{"compound": "Cs2ThBr5I", "space_group": "I4mm", "method": "PBE0", "calculated band gap [eV]": 5.59}
{"compound": "trigonal TiAs2O6Br2", "space_group": "No. 147", "method": "HSE06+D3(BJ)", "remark": "doubtful: the cells may differ in a second way, such as a distortion that only some of them made, so their differences needn't come from the stated change", "calculated band gap [eV]": 3.28}
{"compound": "orthorhombic silicon(IV) oxide", "space_group": "No. 20", "system": "[100], [010] shear strain component = +3.6%", "lab value": "unstrained SiO2 (amorphous, fused silica): band gap 9.0 eV (298 K)", "method": "r²SCAN", "calculated band gap [eV]": 6.33}
{"compound": "tetragonal Nb2SiP", "space_group": "No. 99", "method": "r²SCAN", "calculated band gap [eV]": 0.00}
{"compound": "Mg2Cd2STe3", "space_group": "Cm", "system": "-1.2% biaxial strain in the (001) plane", "method": "DD-r²SCANH", "calculated band gap [eV]": 2.56}
{"compound": "GePb2Si2C4Sn", "space_group": "P1", "system": "+1% uniaxial strain along [001], other dimensions held", "method": "OFR2", "calculated band gap [eV]": 0.41}
{"compound": "tetragonal SrAg4", "space_group": "No. 139", "method": "HSE12", "calculated band gap [eV]": 0.00}
{"compound": "tetragonal Rb2AuI", "space_group": "No. 123", "method": "BEEF-vdW", "calculated band gap [eV]": 1.74}
{"compound": "tetragonal strontium acetylide", "system": "-1.2% equibiaxial strain in (110)", "method": "HSE", "calculated band gap [eV]": 2.93}
{"compound": "GaAl3N2P2", "space_group": "Pm", "method": "GW (G0W0@HSE06)", "calculated band gap [eV]": 2.05}
{"compound": "trigonal CdAt2", "space_group": "No. 164", "method": "optB88-vdW", "calculated band gap [eV]": 1.28}
{"compound": "tetragonal Cs2AuI", "space_group": "No. 123", "method": "DD-RSH-CAM", "calculated band gap [eV]": 3.17}